Simulation summary

1. Ti3TaCo4Al4 (Pmm2), under biaxial strain of +0.5% in the (001) plane: r²SCAN distance from Ta to its farthest first-shell neighbor 2.832 Å, lattice strain Δd/d0 of the (001) planes -0.559 %
2. Ta3V3N10 (Amm2), under biaxial strain of -0.5% in the (001) plane: r²SCAN distance from Ta to its farthest first-shell neighbor 2.178 Å, lattice strain Δd/d0 of the (001) planes 0.411 %
3. Ta3Mo5 (Imm2), 4 GPa: r²SCAN distance from Ta to its farthest first-shell neighbor 3.219 Å, (V − V0)/V0 -1.548 %
4. TaNb3AsP3 (Cm), under biaxial strain of -3% in the (001) plane: r²SCAN distance from Ta to its farthest first-shell neighbor 2.588 Å, lattice strain Δd/d0 of the (001) planes 2.568 %
5. TaPt3Se8 (C2/m), -1.6% uniaxial strain along [001]: r2SCAN+D3(BJ) distance from Ta to its farthest first-shell neighbor 2.609 Å, mean transverse normal strain 0.676 %
6. tantala (C2/m), under biaxial strain of -0.75% in the (010) plane: HSE06 distance from Ta to its farthest first-shell neighbor 2.059 Å
7. thoreaulite (Ta2SnO6), +2% axial strain in the [010] direction: HSE06 distance from Ta to its farthest first-shell neighbor 2.144 Å, mean transverse normal strain -0.670 %
8. ZrTa5B6 (C2/m), under biaxial strain of -2% in the (001) plane: r²SCAN distance from Ta to its farthest first-shell neighbor 2.350 Å, lattice strain Δd/d0 of the (001) planes 1.312 %
9. HfTaSnSe6 (Cm), 4.5 GPa: r2SCAN+D3(BJ) distance from Ta to its farthest first-shell neighbor 2.591 Å, (V − V0)/V0 -9.607 %
10. tantalum diarsenide (C2/m), under biaxial strain of +1% in the (001) plane: r²SCAN distance from Ta to its farthest first-shell neighbor 3.456 Å, lattice strain Δd/d0 of the (001) planes -0.549 %
11. TiTa3B4 (Pmm2), +2.4% uniaxial strain along [001]: r²SCAN distance from Ta to its farthest first-shell neighbor 2.680 Å, mean transverse normal strain -0.478 %
12. Ta5Mn (Cmmm), under biaxial strain of -3% in the (001) plane: r²SCAN distance from Ta to its farthest first-shell neighbor 3.320 Å, lattice strain Δd/d0 of the (001) planes 3.326 %
13. TaNiPt (C2/m), under biaxial strain of +2% in the (001) plane: r²SCAN distance from Ta to its farthest first-shell neighbor 2.886 Å, lattice strain Δd/d0 of the (001) planes -1.713 %
14. Zr2CrWTa4C8 (P-1), under biaxial strain of -1.5% in the (001) plane: r²SCAN distance from Ta to its farthest first-shell neighbor 2.321 Å, lattice strain Δd/d0 of the (001) planes 0.948 %
15. TaB (Cmcm), -0.5% biaxial strain in the (001) plane: r²SCAN distance from Ta to its farthest first-shell neighbor 2.545 Å, lattice strain Δd/d0 of the (001) planes 0.286 %
16. ordered Ta0.5Nb0.5O2 (Pmn21), 5 GPa: r²SCAN distance from Ta to its farthest first-shell neighbor 2.046 Å, (V − V0)/V0 -1.929 %
17. TaPt2Pd (Pmmn), under biaxial strain of +1.6% in the (001) plane: r²SCAN distance from Ta to its farthest first-shell neighbor 2.829 Å, lattice strain Δd/d0 of the (001) planes -1.339 %
18. Ta2CrFeRu2 (C2/m), +4.5% axial strain in the [100] direction: r²SCAN (remark: doubtful) distance from Ta to its farthest first-shell neighbor 3.109 Å, mean transverse normal strain -1.127 %
19. Ta3Rh5 (Cmmm), under biaxial strain of +2.4% in the (010) plane: r²SCAN distance from Ta to its farthest first-shell neighbor 3.019 Å, lattice strain Δd/d0 of the (010) planes -2.696 %
20. ordered Ta0.5Nb0.5Pd3 (P21/m), 8 GPa: r²SCAN distance from Ta to its farthest first-shell neighbor 2.794 Å, (V − V0)/V0 -3.274 %
21. Ta2Se5 (Pmmn), -1% biaxial strain in the (001) plane: HSE06+D3 distance from Ta to its farthest first-shell neighbor 2.634 Å, lattice strain Δd/d0 of the (001) planes 0.808 %
22. HfTa2Pt2S10 (C2/m), 4.5 GPa: r2SCAN+D3(BJ) distance from Ta to its farthest first-shell neighbor 2.505 Å, (V − V0)/V0 -8.461 %